Simulation summary

At the PBEsol on HSE06 geometries level, a Cl dopant on an O site (Cl(O)) in m-zirconium(IV) oxide (charge +2, spin 1/2, on the O site with 3 Zr at a mean 2.09 Å, about C1 symmetry, nucleus: Zr with 7 O at 2.06 to 2.30 Å and 1 Cl at 2.95 Å, 2.19 Å from the atom with the most spin) (remark: this charge is never the stable one; the isotropic part lacks core polarization) shows an axial hyperfine parameter b of ⁹¹Zr (defined by A∥ = a + 2b) of 0.19 MHz.